Crystal; Space group; Case; Method; Result; experimental value
SnSi3; #156; -1.6% isotropic strain within the (0001) plane; revPBE; "total energy per atom referenced to zero strain 6.128 meV/atom; ⟨σ_∥⟩ (tension positive) -2.583 GPa"; -
Bi2TeI; R-3m; -1.5% biaxial strain in the (0001) plane; CHGNet 0.3.0+D3(BJ) (machine-learned potential); cell volume per atom 35.4 Å³/atom; -
rutile FeF2; -; -; r²SCAN; "a-axis lattice constant 4.647 Å; lattice parameter c 3.330 Å; mass density 4.333 g/cm³; minimum first-shell distance around Fe 1.976 Å; longest center-to-vertex distance in the Fe coordination polyhedron 2.119 Å"; a = 4.694, c = 3.31 Å (rutile), density = 4.28 g/cm³ (rutile)
Hf2ZrSnSe8; #121; -; r²SCAN; hole effective mass (harmonic mean over directions) 0.494 m_0; -